Simulation summary

Q: What does DFT-HSE06 give for Li6C3Cl2 [P21/c, monoclinic] (temperature: 300)?
A: The lattice thermal conductivity in its best direction at 300 K by the Boltzmann equation in HSE06 is 2.32 W/(m K), the mean lattice thermal conductivity with one isotope of each element at 300 K by the Boltzmann equation in HSE06 is 2.14 W/(m K), the share of the heat-carrying phonons' scattering that is by four-phonon collisions at 300 K by the Boltzmann equation in HSE06 is 15.1 %, the free path beyond which half of the heat is carried at 300 K by the Boltzmann equation in HSE06 is 13.4 nm, the lattice thermal conductivity along a at 300 K by the Boltzmann equation in HSE06 is 2.09 W/(m K) and the lattice thermal conductivity along b at 300 K by the Boltzmann equation in HSE06 is 2.32 W/(m K).

Task: estimate the DFT-HSE06 result for MgSn2O3 [Pnma, orthorhombic].
Answer: lattice thermal conductivity in its best direction at 300 K by the Boltzmann equation in HSE06 3.55 W/(m K)